PBEsol predicts that a (100) film of KMgBi (about 7 Å thick (on the ordered crystal's own axes), with In for the outermost K) has an ionization potential of 4.54 eV. optB88-vdW predicts that a sheet of CdTeMoO6 [P-421m] (2 layers) has an ionization potential of 8.28 eV. r²SCAN+D3(BJ) predicts that orthorhombic CaCl2 (010) [Pnnm] (6.5 Å film) has an ionization potential of 8.08 eV. HSE06@PBE gives the (110) surface of zinc-blende SnC [F-43m] (3.6 Å film, hydrogen-capped) an ionization potential of 5.49 eV. PBE+D3 predicts that a sheet of SnSSe [Cm] (1 layer) (remark: doubtful) has an ionization potential of 6.15 eV. HSEsol predicts that Zn5S3Se2 (100) [C2] (17.3 Å film) has an ionization potential of 6.36 eV. PBE+D3(BJ) gives wurtzite CdTe (11-20) [P63mc] (9.2 Å film) an ionization potential of 5.37 eV. Measurements on CdTe (F-43m) find an ionisation energy of 5.72 eV. LDA predicts that a sheet of WSeTe (remark: doubtful) has an ionization potential of 4.90 eV. PBEsol predicts that cotunnite-type PbF2 (010) (7.7 Å film) has an ionization potential of 6.61 eV. PBEsol predicts that the (11-20) surface of InGaSb2 [P3m1] (4.4 Å film) has an ionization potential of 5.09 eV. rev-vdW-DF2 predicts that a sheet of CrSiTe3 [R-3] (1 layer) has an ionization potential of 5.13 eV. r2SCAN predicts that the (001) surface of KNa2SbS4 [I-42m] (3.9 Å film) has an ionization potential of 6.46 eV.